DFT-PBEsol run on ThNb₂C₃ [Immm] finished: volume per atom = 14 Å³ per atom
DFT-r2SCAN run on Tc₃Si [Immm] finished: volume per atom = 14 Å³ per atom
r2SCAN+rVV10 run on Na₂Th₂Ir₅Si₅ [P4/nmm] finished: volume per atom = 19 Å³ per atom
r2SCAN+rVV10 run on HgSn10As30 [R-3m] finished: volume per atom = 25 Å³ per atom